Crystal  Space group  Case  Theory  Result
PdCuIn2  P-6m2  -  PET-OMat-S (machine-learned potential)  elastic constant C44 50.07 GPa; Poisson's ratio (Hill average) 0.366; longitudinal speed of sound in a polycrystal 3.790 km/s; transverse speed of sound in a polycrystal 1.743 km/s; elastic Debye temperature 221.2 K
trifluorochlorosilane (SiClF3)  Cmc2_1  at 3 GPa  DFT-r2SCAN  theoretical band gap 7.2 eV
Ba3SrTi4O10  I4/mmm  -  MACE-MPA-0 (machine-learned potential)  bulk modulus 114 GPa
ZnN6  C2  at 4 GPa  DFT-r2SCAN  theoretical smallest direct gap 3.327 eV
C8H20AsLiO4  C2/c  -  LDA+SOC  largest spin moment on one atom 0.689 μB; largest orbital moment on one atom, in size 0.012 μB
RhCo6  C2/m  -  PET-OMat-S (machine-learned potential)  volume 11 Å³/atom
Ti5Al11  P4mm  -  optB88-vdW  density of states within about 0.4 eV of the Fermi level 0.473 states/eV per atom
ordered Cs0.75Rb0.25Br  Im-3m  -  PET-MAD-S 1.6 (machine-learned potential)  formation energy -2.1 eV/atom
Sc3Cu4  I4/mmm  ε_biax = -0.8% in the (001) plane  r²SCAN+rVV10  magnetic moment 0.1 μB/atom
Zn6SSe2Te3  Pm  ε_biax = +1.5% in the (001) plane  DFT-PBEsol  longest distance from Te to its first shell of neighbours 2.674 Å; strain normal to the (001) plane -0.924 %
Pt3S2Te2Se2  -  sheet, +1% in-plane biaxial strain  PBE0@PBE  ionization potential 5.9 eV
TaMo  Pm-3m  on the lattice of MoW  DFT-r2SCAN  density of states within about 0.2 eV of the Fermi level 0.535 states/eV per atom; mean Fermi velocity 8.701 10⁵ m/s
NaLiZrF6  P312  -  RPA@r²SCAN  formation energy -3.5 eV/atom
CaTiSeO6  P312  on the lattice of CaGeSeO6  SevenNet-l3i5 (machine-learned potential)  shear modulus (Hill average) 45.93 GPa; Young's modulus (Hill average) 121.5 GPa; elastic constant C11 235.8 GPa; elastic constant C12 123.1 GPa; elastic constant C13 61.78 GPa; elastic constant C33 134.6 GPa
W3Pd2  I4/mmm  under biaxial strain of +3% in the (110) plane, other dimensions fixed  DFT-HSE06  density of states within about 0.2 eV of the Fermi level 0.592 states/eV per atom; energy relative to the unstrained cell 45.56 meV/atom; mean in-plane stress, positive in tension 14.84 GPa
indium bismuthide (InBi)  P2/m  P2/m-ordered, unlike-pair fraction 50%  DFT-PBEsol  density of states within about 0.4 eV of the Fermi level 0.466 states/eV per atom